DFT results

compound  case  functional  remark  result
clean TiN(100)  reaction Ru(tmm)(CO)3 → Ru(tmm)(CO)2* + CO* (Ru(tmm)(CO)3 = tricarbonyl(trimethylenemethane)ruthenium) at a full inhibitor layer of pivalic acid (bound by tBuCOOH → C5H9O2* + ½ H2; 3.9 per nm²), less one molecule per cell,, 1.78 nm² cell, gas at 10 Pa  transition-state theory on optB88-vdW//r2SCAN+rVV10  not checked against measurements; from a constrained structure, not a true saddle; the product can fall back, so it assumes a further step that takes 1 s; with estimated vibrations  log10 of net reaction events per site per second at 150 °C, disregarding competing reactions -33.9; log10 of net reaction events per site per second at 250 °C, disregarding competing reactions -30.1; log10 of net reaction events per site per second at 350 °C, disregarding competing reactions -27.4
amorphous SiO2 with 4.1 OH per nm²  reaction Mo(CO)6 → Mo(CO)5* + CO at a full inhibitor layer of 2,2,6,6-tetramethyl-3,5-heptanedione (enol) (bound by Hthd + OH* → C11H19O2* + H2O; 1.4 per nm²), 1.45 nm² cell, gas at 10 Pa  transition-state theory on HSE06-D3(BJ)//r2SCAN+rVV10  not checked against measurements; an unconfirmed saddle; one patch of a glass that a learned potential made; the reference layer relaxed to a lower form; the separated products may be too high; the slab has a lower form; with estimated vibrations  log10 of net reaction events per site per second at 150 °C, disregarding competing reactions -16.3; log10 of net reaction events per site per second at 250 °C, disregarding competing reactions -13.2; log10 of net reaction events per site per second at 350 °C, disregarding competing reactions -11.2
bare W(110)  reaction [C8H20NSi]* + HfCl4 → Cl* + [C8H20NSi]HfCl3* at a full inhibitor layer of butyl(dimethylamino)dimethylsilane (bound by SiMe2(nBu)(NMe2) → SiC8H20N* + ½ H2; 2.0 per nm²), less one molecule per cell,, 1.48 nm² cell, gas at 10 Pa  transition-state theory on rev-vdW-DF2//r2SCAN+rVV10  not checked against measurements; from a constrained structure, not a true saddle; the product can fall back, so it assumes a further step that takes 1 s; with estimated vibrations  log10 of net reaction events per site per second at 150 °C, disregarding competing reactions -17.8; log10 of net reaction events per site per second at 250 °C, disregarding competing reactions -17.1; log10 of net reaction events per site per second at 350 °C, disregarding competing reactions -16.5
bare Mo(110) slab  reaction [C6H5N]H* + GaMe3 → [C6H5N]GaMe2* + CH4 (GaMe3 = trimethylgallium) at a full inhibitor layer of aniline (bound by aniline → C6H6N* + ½ H2; 2.6 per nm²), 1.54 nm² cell, gas at 10 Pa  transition-state theory on rev-vdW-DF2//r2SCAN+rVV10  not checked against measurements; with estimated vibrations  log10 of net reaction events per site per second at 150 °C, disregarding competing reactions -12.0; log10 of net reaction events per site per second at 250 °C, disregarding competing reactions -10.0; log10 of net reaction events per site per second at 350 °C, disregarding competing reactions -8.5
amorphous HfO<sub>2</sub> with 6.7 OH per 100 Å² of surface  reaction OH* + toluidine → C7H8N* + H2O (toluidine = p-toluidine), 1.19 nm² cell, gas at 10 Pa  transition-state theory on rev-vdW-DF2//r2SCAN+rVV10  this method missed its lab check on sticking probabilities; one patch of a glass that a learned potential made; with estimated vibrations  log10 of net reaction events per site per second at 150 °C, disregarding competing reactions -5.3; log10 of net reaction events per site per second at 250 °C, disregarding competing reactions -3.8; log10 of net reaction events per site per second at 350 °C, disregarding competing reactions -2.9; log10 of net reaction events per site per second at 450 °C, disregarding competing reactions -2.3
β-Si<sub>3</sub>N<sub>4</sub>(0001) with surface group densities of 6.0 nm⁻² (OH) and 6.0 nm⁻² (NH)  reaction O-[C4H12NSi]* + HfCl4 → O-HfCl3* + [C4H12NSi]Cl at a full inhibitor layer of bis(dimethylamino)dimethylsilane (bound by SiMe2(NMe2)2 + H* → SiC4H12N* + C2H7N; 2.0 per nm²), less one molecule per cell,, 1.50 nm² cell, gas at 10 Pa  transition-state theory on ωB97M-V//r2SCAN+rVV10  not checked against measurements; the slab has a lower form; with estimated vibrations  log10 of net reaction events per site per second at 150 °C, disregarding competing reactions -28.9; log10 of net reaction events per site per second at 250 °C, disregarding competing reactions -20.8; log10 of net reaction events per site per second at 350 °C, disregarding competing reactions -15.6
bare Ru(0001) slab  reaction HfCp(NMe2)3 → C11H22HfN3* + H* (by C-H scission; HfCp(NMe2)3 = (cyclopentadienyl)tris(dimethylamido)hafnium) at a full inhibitor layer of hexanethiol (bound by HexSH → C6H13S* + ½ H2; 5.7 per nm²), 1.57 nm² cell, gas at 10 Pa  transition-state theory on r2SCAN+rVV10  not checked against measurements; from a constrained structure, not a true saddle; the final products' energy is unknown; the inhibitors move aside, over an unknown barrier; with estimated vibrations  log10 of net reaction events per site per second at 150 °C, disregarding competing reactions -86.8; log10 of net reaction events per site per second at 250 °C, disregarding competing reactions -71.6; log10 of net reaction events per site per second at 350 °C, disregarding competing reactions -61.2
amorphous TiO<sub>2</sub> with 4.1 OH per 100 Å² of surface  reaction O-H* + HfCl4 → O-HfCl3* + HCl at a full inhibitor layer of 3-hexyne (bound by hexyne + H* → C6H11*; 2.7 per nm²), less one molecule per cell,, 1.46 nm² cell, gas at 10 Pa  transition-state theory on optB88-vdW//r2SCAN+rVV10  not checked against measurements; an unconfirmed saddle; one patch of a glass that a learned potential made; the separated products may be too high; with estimated vibrations  log10 of net reaction events per site per second at 150 °C, disregarding competing reactions -1.2; log10 of net reaction events per site per second at 250 °C, disregarding competing reactions 1.9; log10 of net reaction events per site per second at 350 °C, disregarding competing reactions 3.7
bare Cu(111) slab  reaction HfCp(NMe2)3 → Hf(C5H5)(NMe2)2* + NMe2* (HfCp(NMe2)3 = (cyclopentadienyl)tris(dimethylamido)hafnium) at a full inhibitor layer of 1,3-dimethylimidazol-2-ylidene (bound by IMe → C5H7N2* + ½ H2; 3.4 per nm²), 1.48 nm² cell, gas at 10 Pa  transition-state theory on rev-vdW-DF2//r2SCAN+rVV10  not checked against measurements; a surface atom is drawn up, over an unknown barrier; from a constrained structure, not a true saddle; the final products' energy is unknown; with estimated vibrations  log10 of net reaction events per site per second at 150 °C, disregarding competing reactions -37.7; log10 of net reaction events per site per second at 250 °C, disregarding competing reactions -31.6; log10 of net reaction events per site per second at 350 °C, disregarding competing reactions -27.4
amorphous Al<sub>2</sub>O<sub>3</sub> with 7.2 OH per 100 Å² of surface  reaction C6H5S* + H* → PhSH at a full inhibitor layer of benzenethiol (bound by PhSH + OH* → C6H5S* + H2O; 2.7 per nm²), 1.11 nm² cell  transition-state theory on optB88-vdW//r2SCAN+rVV10  r2SCAN+rVV10 missed its lab check on layers' densities and losses; one patch of a glass that a learned potential made; other bonds change too; the loss may only thin the layer; the reference surface relaxed to a lower form; the slab has a lower form  log10 of net reaction events per site per second at 150 °C, disregarding competing reactions 7.5; log10 of net reaction events per site per second at 250 °C, disregarding competing reactions 9.4; log10 of net reaction events per site per second at 350 °C, disregarding competing reactions 10.7; log10 of net reaction events per site per second at 450 °C, disregarding competing reactions 11.5